First-principles data

gas-phase reaction TiCp(OMe)3 + HF → TiF(OMe)3 + CpH
functional: PBE0-D3(BJ)
transition-state imaginary wavenumber (magnitude): 822 cm^-1
dTS(F-H), breaking bond: 1.182 Å
dTS(Ti-C), breaking bond: 3.535 Å
interatomic distance between carbon and hydrogen in the transition state, for the bond that forms: 1.380 Å
interatomic distance between titanium and fluorine in the transition state, for the bond that forms: 2.037 Å